Simulation summary

Formula  Space group  System  Method  Remark  Result  observed
TiPBr  -  2D sheet, +1.5% uniaxial strain in its plane, at right angles to a shortest lattice vector  DFT (PBEsol)  -  energy relative to the unstrained cell 2.775 meV/atom; uniaxial stress, positive in tension 2.076 N/m  -
Cr4AlC3  #194  -  DFT (PBE)  -  largest spin moment on one atom 1.240 μB  -
MgPbSSe  #156  -  WC  -  computed smallest direct gap 1.722 eV  -
wurtzite GaP  P63mc  -  DFT (LDA)  -  mean electron mass 0.17 m_e  GaP (F-43m): electron mass 0.25 m_e (n-type, cyclotron mass, B along [100], pulsed-field cyclotron resonance)
SiC  #187  -  non-SCC DFTB (tight binding)  -  energy relative to the R3m structure 1311 meV/atom  -
Sr2IrNiO6  #87  -  optB88-vdW  doubtful  density of states within about 0.2 eV of the Fermi level 0.483 states/eV per atom; spin polarisation near the Fermi level 7.37 %  -
CoNiSi4  #166  +1.5% uniaxial strain along [0001]  DFT (PBEsol)  doubtful  uniaxial stress, positive in tension 3.769 GPa  -
antiperovskite Co3ZnC  -  -  DFT (r2SCAN)  doubtful  longitudinal speed of sound in a polycrystal 5.929 km/s; transverse speed of sound in a polycrystal 3.099 km/s; elastic Debye temperature 467.8 K  -
WMoS3Se  #156  +1.6% biaxial strain in the (0001) plane  GFN1-xTB (tight binding)  -  volume 18.2 Å³/atom  -
WMoSe4  -  2D sheet, +2% biaxial strain in its plane  DFT (PBEsol)  -  mean electron mass 0.39 m_e  -
Ce3ZrO8  #12  -  DFT (r2SCAN)  doubtful  hole mass (harmonic mean over directions) 1.793 m_e  -
WVO4  #31  -  DFT (PBE)  -  lattice constant a 2.838 Å; lattice constant b 9.545 Å; lattice constant c 4.792 Å; density 7.643 g/cm³; mean distance to the nearest neighbour 1.937 Å; shortest distance from V to its first shell of neighbours 1.907 Å  -